DFT results

[r²SCAN with HSE06 band edges] Ga₂Ca₃P₄ (space group No. 15), missing calcium atom, 8f position, fractional coordinates 0.12, 0.37, 0.98, synthesis conditions most favouring the defect: formation energy with Fermi level at valence band top (charge +2) = 2.56 eV, formation energy with Fermi level at valence band top (charge 0) = 2.49 eV, formation energy with Fermi level at valence band top (charge -1) = 2.50 eV, formation energy with Fermi level at valence band top (charge -2) = 2.56 eV
[DD-RSH-CAM] theta-Al₂O₃ (space group No. 12), substitutional carbon impurity at the oxygen site, 4i site at (0.5, 0, 0.76) (remark: further charges may be stable): zero phonon line (electron capture at charge +1) = 4.97 eV, relaxation energy (electron capture at charge +1) = 1.75 eV, mean phonon energy (electron capture at charge +1) = 90 meV, lower bound on the Huang Rhys factor (electron capture at charge +1) = 19.5, classical barrier to nonradiative capture (electron capture at charge +1) = 1.48 eV, emission peak if radiative (electron capture at charge +1) = 3.22 eV